1. amorphous indium gallium zinc oxide with an atomic ratio of In:Ga:Zn = 4:2:3, O atom (bonded to 1 In and 2 Zn; 3.48 Å from the defect) at an O vacancy holding two H (charge 0; as two H on metals; the missing O was bonded to 2 In and 2 Ga; nearest metals Ga at 1.7 Å, Ga at 2.2 Å, In at 2.4 Å, In at 2.4 Å and Zn at 3.6 Å): LAK on r²SCAN geometries (remark: such values missed their lab check; a learned potential made the glass) electric quadrupole coupling constant C_Q of the O-17 nucleus 4.54 MHz
2. the reaction Al(N(CH3)2)(CH3)* → Al(N(CH3)2)* + CH3* on Mo(110): optB88-vdW//rev-vdW-DF2 (remark: the same calculation in rev-vdW-DF2 missed its lab check) transition-state energy relative to the adsorbed reactant 0.59 eV
3. amorphous indium gallium zinc oxide with an atomic ratio of In:Ga:Zn = 1:1:2, O atom (bonded to 2 In and 2 Zn; 3.24 Å from the defect) at an O vacancy (charge +2; the missing O was bonded to 2 In and 2 Zn; nearest metals In at 2.0 Å, Zn at 2.4 Å, In at 2.5 Å, Zn at 3.2 Å and Zn at 3.3 Å): HSE06 on r²SCAN geometries (remark: such values missed their lab check; a learned potential made the glass; includes a lasting rearrangement of the glass; the sign means little, as η is near 1) electric quadrupole coupling constant C_Q of the O-17 nucleus -1.81 MHz
4. reaction SiN(CH3)2* → N(CH3)2* + Si* on Si-terminated PtSi(011) (axes b < a < c): RPBE//rev-vdW-DF2 transition-state energy relative to the adsorbed reactant 0.15 eV
5. (2,4-dimethylpentadienyl)(ethylcyclopentadienyl)ruthenium adsorbed on Si(100)-(2×1), with one OH and one H on each dimer, and every OH on the same side of the row, coverage 0.85 per nm², intact: r²SCAN+rVV10 closest bonding distance of adsorbate Ru to surface H 2.37 Å, largest Ru-C bond length change upon adsorption 0.030 Å
6. amorphous indium gallium zinc oxide with an atomic ratio of In:Ga:Zn = 4:1:1, O atom (bonded to 2 In and 1 Zn at 2.05 to 2.12 Å), undefected host, quenched structure no. 4: LAK on r²SCAN geometries (remark: such values missed their lab check; a learned potential made the glass) electric quadrupole coupling constant C_Q of the O-17 nucleus 4.13 MHz
7. benzene adsorbed on amorphous HfO2 with 6.7 OH per nm², molecular adsorption, coverage 0.84 nm⁻²: RPBE-D3//r²SCAN+rVV10 (remark: not checked against measurements; one small patch, and a learned potential made the glass) ΔE_ads (negative means binding) -0.77 eV
8. gas-phase dissociative electron attachment e⁻ + SiCpF2 → SiF2⁻ + Cp: r²SCAN-D4//ωB97X-D3(BJ) (remark: not checked against measurements) minimum energy thermochemically required for the reaction at 0 K 0.70 eV